1. BeZn3Se4 (R3m): DFT-PBEsol hole conductivity effective mass (directional harmonic mean) 0.277 m_e
2. GaScO3 (R32): DFT (LDA) (remark: doubtful) hole conductivity effective mass (directional harmonic mean) 1.387 m_e
3. diindium pentatelluride (I4/m): revPBE hole conductivity effective mass (directional harmonic mean) 0.481 m_e
4. ordered Ge0.9Si0.1 (R3m): DFT-r2SCAN hole conductivity effective mass (directional harmonic mean) 0.072 m_e
5. Mg2SnSiN4 (C2), +1.2% biaxial strain in the (001) plane: DFT-PBE hole conductivity effective mass (directional harmonic mean) 4.280 m_e, total energy per atom referenced to zero strain 2.839 meV per atom, average in-plane stress (tensile positive) 3.108 GPa
6. Hg3Bi2S2Cl8 (C2/m): PBE+D3 (remark: doubtful) hole conductivity effective mass (directional harmonic mean) 3.895 m_e
7. InGaTe2, sheet: PBEsol+D3 hole conductivity effective mass (directional harmonic mean) 2.356 m_e
8. buetschliite (K2CaC2O6), biaxially strained by +1.5% in the (0001) plane: PBE+D4 hole conductivity effective mass (directional harmonic mean) 2.395 m_e
9. ordered PbS0.2Te0.8 (R3m): SCAN hole conductivity effective mass (directional harmonic mean) 0.745 m_e
10. Ge5Si7 (Cm): RPBE hole conductivity effective mass (directional harmonic mean) 0.177 m_e
11. InGa2PAs2 (Imm2), biaxially strained by -3% in the (001) plane: rSCAN hole conductivity effective mass (directional harmonic mean) 0.138 m_e
12. Sr3P4 (Fdd2): r2SCAN+rVV10 (remark: doubtful) hole conductivity effective mass (directional harmonic mean) 1.258 m_e
13. CdZnC4N4S4 (I-4), +1.2% uniaxial strain parallel to [001]: DFT-PBE hole conductivity effective mass (directional harmonic mean) 4.956 m_e
14. α-quartz-type carbon dioxide, P = 10 GPa: GLLB-SC hole conductivity effective mass (directional harmonic mean) 2.145 m_e
15. MgZn2Se3 (P3m1): DFT-PBE hole conductivity effective mass (directional harmonic mean) 0.350 m_e
16. In2GaP3 (I-4m2), biaxially strained by -3% in the (110) plane: DFT-PBEsol hole conductivity effective mass (directional harmonic mean) 0.150 m_e, total energy per atom referenced to zero strain 14.67 meV per atom, average in-plane stress (tensile positive) -3.396 GPa
17. PZT 50/50 (Amm2): r2SCAN+rVV10 hole conductivity effective mass (directional harmonic mean) 0.611 m_e
18. Sn3GeSi2N8 (Pm), biaxially strained by +1% in the (100) plane: DFT-PBE (remark: doubtful) hole conductivity effective mass (directional harmonic mean) 2.098 m_e
19. ordered Ga0.5Al0.5N (Pmc2_1): DFT-PBE hole conductivity effective mass (directional harmonic mean) 0.593 m_e
20. ScTaO4 (P21): DFT-PBE (remark: doubtful) hole conductivity effective mass (directional harmonic mean) 2.844 m_e
21. Cd2Zn2S3Se (P3m1), +2.4% uniaxial strain parallel to [1-100]: PBE+D3(BJ) hole conductivity effective mass (directional harmonic mean) 0.406 m_e, total energy per atom referenced to zero strain 2.132 meV per atom, axial stress under uniaxial loading (tensile positive) 1.239 GPa
22. RbLiF2 (C2/c), +2% uniaxial strain along [100], other dimensions held: DFT-PBE (remark: doubtful) hole conductivity effective mass (directional harmonic mean) 6.143 m_e
23. SnGe2SiO8 (P3m1): DFT-r2SCAN hole conductivity effective mass (directional harmonic mean) 2.696 m_e
24. ordered CdS0.5Se0.5 (Cm): RPBE hole conductivity effective mass (directional harmonic mean) 0.286 m_e
25. Zn2PbGeO6 (R3): mBJ (remark: doubtful) hole conductivity effective mass (directional harmonic mean) 2.510 m_e
26. SnSi2O6 (C2), (001) in-plane biaxial strain of +1.6%, no out-of-plane cell relaxation: DFT-PBE hole conductivity effective mass (directional harmonic mean) 2.836 m_e
27. YSc3O6 (R3), +0.8% uniaxial strain parallel to [0001]: DFT-PBEsol (remark: doubtful) hole conductivity effective mass (directional harmonic mean) 1.116 m_e
28. GaAl2P2N (Imm2): DFT-r2SCAN hole conductivity effective mass (directional harmonic mean) 0.349 m_e
29. MgZnGe2O6 (R3): DFT (LDA) hole conductivity effective mass (directional harmonic mean) 2.148 m_e
30. La4Y2O9 (C2/m), (001) in-plane biaxial strain of -2.25%, no out-of-plane cell relaxation: DFT-PBEsol hole conductivity effective mass (directional harmonic mean) 1.516 m_e, total energy per atom referenced to zero strain 16.52 meV per atom, average in-plane stress (tensile positive) -7.879 GPa
31. Na3NbS4 (P-43m): DFT-PBEsol (remark: doubtful) hole conductivity effective mass (directional harmonic mean) 4.306 m_e
32. CuMnO2 (P-1): TPSS (remark: doubtful) hole conductivity effective mass (directional harmonic mean) 3.248 m_e